First-principles data

GGA-PBEsol run on As2Te3, neutral arsenic monovacancy in a sheet, 35-atom supercell, As-rich conditions (remark: doubtful) finished: formation energy = 1.35 eV
r²SCAN run on Al3In5N8 [Pm, no. 6], neutral indium monovacancy (site 1 of 4), 32-atom cell, μi = μi(pure element) finished: formation energy = 6.01 eV